DFT results

Crystal	Space group	Case	Method	Remark	a_iso(⁹¹Zr) [MHz]
monoclinic zirconia	-	La substitutional on Zr neighboring a missing O atom (La_{Zr}–v_{O}), charge -2, spin 1/2, on the O site with 3 Zr at a mean 2.09 Å, about C1 symmetry, nucleus: Zr with 6 O at 2.05 to 2.35 Å, 3.31 Å from the atom with the most spin	r2SCAN on HSE06 geometries	hardly checked against measurements for such a metal; much of the isotropic part may be the PAW potential's error; the isotropic part is numerically unsure by about 3 MHz; the orbital term is left out, and may be large; the isotropic part lacks core polarization; in a test radical the isotropic part was over 25% off the all-electron value	8.72
HfZrO4	Pc	Al on Hf's site next to Y on Hf's site, polar orthorhombic phase, Hf and Zr in alternate (001) planes, charge -1, spin 1/2, about C1 symmetry, nucleus: Zr with 7 O at 2.02 to 2.33 Å, 2.33 Å from the atom with the most spin	r2SCAN on HSE06 geometries	this charge is never the stable one; the isotropic part is numerically unsure by about 3 MHz; the isotropic part lacks core polarization; in a test radical the isotropic part was over 25% off the all-electron value	4.42